Calculated properties

Q: What does transition-state theory on HSE06-D3(BJ)//r²SCAN+rVV10 give for the reaction [C4H10O2Si]H* + MoO2Cl2 → [C4H10O2Si]MoO2Cl* + HCl at a full inhibitor layer of butyltrihydroxysilane (bound by Si(nBu)(OH)3 + H* → SiC4H11O2* + H2O; 2.8 per nm²) on amorphous SiO2 with 4.1 OH per nm² (1.45 nm² cell, gas at 10 Pa) (remark: not checked against measurements; one patch of a glass that a learned potential made; the slab has a lower form; with estimated vibrations)?
A: The activation energy for reaction out of the adsorbed state from the Arrhenius equation at 400 °C is 0.78 eV, the log k (base 10, k in s⁻¹) for the surface reaction from the adsorbed state at 400 °C is 7.4, the common logarithm of the rate coefficient for the reverse process (per second) at 400 °C is 11.5 and the decadic logarithm of the reaction probability per incident molecule at 400 °C is -3.4.